Calculated properties

Task: estimate the GGA-PBE result for silicon replacing phosphorus (Si_P) in Ga4As3P (space group P-43m) (1/4 substitution).
Answer: lattice constant a 5.693 Å, mean distance from the doped site to its 4 nearest neighbours 2.412 Å and change in volume per atom 0.426 %

Q: What does SCAN give for ZrTi2TaVN5 (space group Imm2)?
A: The net moment is 0.2 μB per atom.